Simulation summary

Ca3Ni2Zn2Sb4 (space group P-3m1) / r2SCAN / magnetic moment 0.07 μB per atom
MnPt3Ti2 (space group P4/mmm) / r2SCAN / magnetic moment 0.22 μB per atom
AgSO4·H2O (space group P-1) / r2SCAN / magnetic moment 0.00 μB per atom
CsF4Ti (space group P4/nmm) / r2SCAN+U / magnetic moment 0.00 μB per atom
AlCrO8Pt2 (space group Immm) / r2SCAN / magnetic moment 0.10 μB per atom
NiSb2Ti6 (space group P-62m) / r2SCAN / magnetic moment 0.00 μB per atom
Cl6Li2PuRb (space group R-3) / r2SCAN+rVV10 / magnetic moment 0.50 μB per atom
BiNi2Sc4Zr (space group I4/mcm) / r2SCAN / magnetic moment 0.04 μB per atom